Calculated properties

Within PySCF (B3LYP, small basis), N-methyl(trimethylgermyl)amine at a process temperature of 150 °C is found to have a reaction energy (oxide surface) of -0.57 eV, a decimal logarithm of the selectivity in favour of oxide of 11.7, a log10 of the precursor exposure needed to coat the hole, in Pa·s of 7.54 and a log₁₀ of the coated fraction of the slower-reacting surface of -11.2.